Calculated properties

GGA-PBEsol predicts that HfTi2SnC4 (P3m1) has a lowest optical phonon frequency at Γ (imaginary shown as negative) of 72.93 1/cm.
HSE gives InGa2PSb2 (Cm) a calculated band gap E_g of 0.00 eV.
RPA@r²SCAN predicts that Rb2AuH5 (I4mm) has an enthalpy of formation of -0.12 eV/atom.
r²SCAN gives Hf2GaO (P6_3/mmc) a calculated band gap E_g of 0.00 eV.
r²SCAN predicts that Cu2AsTe (P-6m2) has an enthalpy of formation of 0.07 eV/atom.
vdW-DF-C09 predicts that Ru2Al3 (I4/mmm) ([100], [001] shear strain component = +1.12%) has an average DOS within approximately ±0.2 eV of the Fermi level of 0.285 states/eV per atom, an energy difference ΔE with respect to the unstrained lattice of 0.648 meV atom⁻¹ and a τ_shear of 1.338 GPa.
vdW-DF2 predicts that ZrVS3Te (P3m1) has a magnetization M of 0.19 μ_B/atom.
HSE gives Au5InAl4 (P4/mmm) an enthalpy of formation of -0.22 eV/atom.
HSE gives In2AlP2As (I-4m2) (at 2 GPa) a calculated band gap E_g of 1.90 eV.
SevenNet-l3i5+D3(BJ) (machine-learned potential) predicts that CsAcS2 (P6_3/mmc) has an elastic constant C44 of 18.66 GPa, a polycrystalline shear wave velocity of 1.840 km/s and a Debye characteristic temperature from elastic data of 189.1 K.
HSE12s predicts that face-centered cubic Al ([001], [110] shear strain component = +1.12%) has a calculated band gap E_g of 0.00 eV. When unstrained Al (Fm-3m) is measured, the band gap is 0 eV (a metal, no gap).
GGA-PBEsol predicts that HgZn4Te5 (R3m) (+1.5% strain applied along the [1-100] axis) has a calculated band gap E_g of 0.37 eV.